[r2SCAN] perovskite PdEuH3: shear modulus = 40.4 GPa, Young's modulus = 106 GPa, Poisson ratio = 0.31, density = 7.98 g/cm³, hydrostatic bulk modulus = 95.4 GPa, universal anisotropy index = 0.01
[HSE06] monoclinic Pb2SrGeTe4 (P2/m): calculated band gap = 1.02 eV
[r2SCAN] tetragonal Rh5HfP (P4/mmm): permittivity at 633 nm (ε1) = 5.4, permittivity at 633 nm (ε2) = 18
[r2SCAN] tetragonal Zn4Au8Y (I4/mmm): mean interband ε2 from 800 to 2500 nm = 53